Simulation summary

Substitutional Si on the Ge site (next to 4 Ge and 4 Zr) in ZrAuGe₂ in P4/nmm, No. 129 (1 out of 16) was studied in SevenNet-l3i5 (machine-learned potential), where its substitution energy equals 0.06 eV.
Within r2SCAN meta-GGA, substitutional Sn on the Bi site in Ag₄BiSb in F-43m, No. 216 (1 out of 4) is found to have a lattice constant a of 7.972 Å, a mean distance from the doped site to its 16 nearest neighbours of 3.302 Å and a change in volume per atom of -0.644 %.
KAgOsCl₆ in P312, No. 149 was studied in r2SCAN meta-GGA, where its largest spin moment on one atom equals 1.260 μB.
Within r2SCAN meta-GGA, substitutional Cl on the Te site in Sc₁₀Sb₃Te₃ in P-62m, No. 189 (1 out of 6) is found to have a density of states within about 0.4 eV of the Fermi level of 0.804 states/eV per atom.
Substitutional Nb on the Ti site in Ti₂Ni₂Ag in P4/mbm, No. 127 (1 out of 12) was studied in GAM, where its density of states within about 0.4 eV of the Fermi level equals 1.058 states/eV per atom.
the MnCo₅ (110) surface in P4/mmm, No. 123 (3.4 Å thick film) was studied in HSE03, where its net moment equals 2.32 μB per atom.
AgIr₂Cu₂₁ in P2/m, No. 10 was studied in HSE06 hybrid DFT, where its volume equals 12.4 Å³ per atom.
Nb₂MnSi₂ in P4/mbm, No. 127 was studied in r2SCAN meta-GGA (remark: not the ground state), where its lattice constant a equals 6.497 Å and its lattice constant c equals 3.559 Å.
Within r2SCAN+D3(BJ), the Hf₄MoPd (110) surface in P4/mmm, No. 123 (9.4 Å thick film) is found to have a surface energy of 2.22 J/m².
YSc₂InN₄ in Cmmm, No. 65 was studied in HSE06 hybrid DFT, where its computed widest gap near the Fermi level equals 1.820 eV and its computed gap between filled and empty levels equals 1.820 eV.
Substitutional Ba on the Rb site (next to 2 Br and 4 Cl) in ordered RbCl₀.₇₅Br₀.₂₅ in I4/mmm, No. 139 (1 out of 16) was studied in MACE-MPA-0 (machine-learned potential), where its substitution energy equals -0.34 eV.
Zr₈C₃N₄ in C2/m, No. 12 was studied in r2SCAN meta-GGA, where its lattice constant a equals 9.270 Å, its lattice constant b equals 9.290 Å and its lattice constant c equals 6.560 Å.
Within r2SCAN meta-GGA, Sr₅Ta₄O₁₅ in P-3m1, No. 164 is found to have an energy of formation of -3.34 eV per atom.
The neutral Rh vacancy in CrFe₄Rh in F-43m, No. 216 (supercell of 24 atoms) was studied in BLYP (remark: doubtful), where its density of states within about 0.4 eV of the Fermi level equals 1.055 states/eV per atom, its spin polarisation near the Fermi level equals -6.52 %, its net spin moment of the cell equals 23.29 μB and its largest spin moment on one atom equals 3.014 μB.
ordered Si₀.₅Ge₀.₅ in C2/m, No. 12 was studied in MACE-MPA-0 (machine-learned potential), where its volume equals 21.7 Å³ per atom.
Within optB88-vdW, a (001)-cut slab of KHgSe (film thickness ~7 Å, plane indexed on the ordered lattice, Rb replacing the outermost K atoms) is found to have a computed smallest direct gap of 1.359 eV.